cubic silver niobate; r²SCAN + SOC; intrinsic carrier concentration n_i at T = 900 K: 1.1e+16 per cm³
monoclinic BCuSSe (Cc); r²SCAN + SOC; intrinsic carrier concentration n_i at T = 900 K: 2.1e+15 per cm³
BaLaCuSe2S (Cmcm); HSE06 + SOC; intrinsic carrier concentration n_i at T = 900 K: 5.6e+14 per cm³
orthorhombic PtSbSi (Pbca); r²SCAN + SOC (remark: The undoped crystal's own electrons and holes change the coefficient by 10 μV/K or more up to 10¹⁸ per cm³ at 300 K, up to 10¹⁹ at 600 K and up to 10²⁰ at 900 K, and the second set's often at heavier doping and lower temperature too. Those values hang on the gap, and on giving electrons and holes the same relaxation time. HSE06 gives these bands a gap of 0.40 eV); intrinsic carrier concentration n_i at T = 300 K: 3.2e+17 per cm³; intrinsic carrier concentration n_i at T = 600 K: 9.5e+18 per cm³; intrinsic carrier concentration n_i at T = 900 K: 4e+19 per cm³
RhSn (P213); r²SCAN + SOC (remark: The undoped crystal's own electrons and holes change the coefficient by 10 μV/K or more up to 10²¹ per cm³ at 300 K, up to 10²¹ at 600 K and up to 10²¹ at 900 K, and the second set's often at heavier doping and lower temperature too. Those values hang on the overlap, and on giving electrons and holes the same relaxation time. HSE06 gives these bands no gap); intrinsic carrier concentration n_i at T = 300 K: 6e+20 per cm³; intrinsic carrier concentration n_i at T = 600 K: 7.1e+20 per cm³; intrinsic carrier concentration n_i at T = 900 K: 8.9e+20 per cm³
ScSbSe3 (P21/m); HSE06 + SOC; intrinsic carrier concentration n_i at T = 600 K: 1.8e+15 per cm³; intrinsic carrier concentration n_i at T = 900 K: 1e+17 per cm³
hexagonal zinc oxide (P63mc); r²SCAN + SOC (remark: The undoped crystal's own electrons and holes change the coefficient by 10 μV/K or more up to 10¹⁸ per cm³ at 900 K, and the second set's often at heavier doping and lower temperature too. Those values hang on the gap, and on giving electrons and holes the same relaxation time. r2SCAN usually makes a gap too narrow. HSE06 gives these bands a gap of 2.42 eV); intrinsic carrier concentration n_i at T = 600 K: 8.4e+14 per cm³; intrinsic carrier concentration n_i at T = 900 K: 6.6e+16 per cm³
monoclinic BiS3Sc (P21/m); HSE06 + SOC; intrinsic carrier concentration n_i at T = 900 K: 2.3e+16 per cm³
CsCl-type iron monosilicide; r²SCAN + SOC (remark: The undoped crystal's own electrons and holes change the coefficient by 10 μV/K or more up to 10²¹ per cm³ at 300 K, up to 10²¹ at 600 K and up to 10²¹ at 900 K, and the second set's often at heavier doping and lower temperature too. Those values hang on the overlap, and on giving electrons and holes the same relaxation time); intrinsic carrier concentration n_i at T = 300 K: 3.1e+20 per cm³; intrinsic carrier concentration n_i at T = 600 K: 5.5e+20 per cm³; intrinsic carrier concentration n_i at T = 900 K: 8.7e+20 per cm³
tetragonal Ag2GeHgS4 (I-42m); HSE06 + SOC; intrinsic carrier concentration n_i at T = 900 K: 2.6e+16 per cm³
Ge3SeS2 (P21/m); HSE06 + SOC; intrinsic carrier concentration n_i at T = 600 K: 7.8e+15 per cm³; intrinsic carrier concentration n_i at T = 900 K: 2.9e+17 per cm³
orthorhombic Ag2SnTe3 (Cmc21); r²SCAN + SOC (remark: The undoped crystal's own electrons and holes change the coefficient by 10 μV/K or more up to 10¹⁸ per cm³ at 300 K, up to 10¹⁹ at 600 K and up to 10²⁰ at 900 K, and the second set's often at heavier doping and lower temperature too. Those values, of which some even have their sign reversed, hang on the gap, and on giving electrons and holes the same relaxation time. r2SCAN usually makes a gap too narrow. HSE06 gives these bands a gap of 0.38 eV); intrinsic carrier concentration n_i at T = 300 K: 3.1e+17 per cm³; intrinsic carrier concentration n_i at T = 600 K: 4.2e+18 per cm³; intrinsic carrier concentration n_i at T = 900 K: 2.2e+19 per cm³
cubic K2O3Pb2 (I213); HSE06 + SOC; intrinsic carrier concentration n_i at T = 900 K: 5e+14 per cm³
orthorhombic AlBi2LiRb2 (Ibam); r²SCAN + SOC (remark: The undoped crystal's own electrons and holes change the coefficient by 10 μV/K or more up to 10¹⁸ per cm³ at 600 K and up to 10¹⁹ at 900 K, and the second set's often at heavier doping and lower temperature too. Those values hang on the gap, and on giving electrons and holes the same relaxation time. r2SCAN usually makes a gap too narrow. HSE06 gives these bands a gap of 0.55 eV); intrinsic carrier concentration n_i at T = 300 K: 9.7e+13 per cm³; intrinsic carrier concentration n_i at T = 600 K: 1.1e+17 per cm³; intrinsic carrier concentration n_i at T = 900 K: 2.2e+18 per cm³
rhombohedral Bi3In3S8 (R-3m); HSE06 + SOC; intrinsic carrier concentration n_i at T = 300 K: 2.2e+21 per cm³; intrinsic carrier concentration n_i at T = 600 K: 2.2e+21 per cm³; intrinsic carrier concentration n_i at T = 900 K: 2.2e+21 per cm³
hexagonal MoSe6Te2W3 (P-6m2); HSE06 + SOC; intrinsic carrier concentration n_i at T = 600 K: 6.1e+15 per cm³; intrinsic carrier concentration n_i at T = 900 K: 3.7e+17 per cm³